Calculated properties

| compound | case | theory | remark | quadrupole coupling C_Q of ⁷¹Ga [MHz] |
|---|---|---|---|---|
| amorphous In-Ga-Zn oxide (In:Ga:Zn = 1:4:1) | Ga atom (bonded to 5 O at 1.91 to 2.02 Å), defect-free, quenched sample 5 | HSE06 on r2SCAN geometries | such values missed their lab check; a learned potential made the glass | 16.3 |